{"formula": "Sr3Al2Si2(0 1 0) slab", "sg": "Immm", "case": "11.9-Å-thick slab", "xc": "HSE06", "density of states within about 0.2 eV of the Fermi energy [states/eV per atom]": 0.333}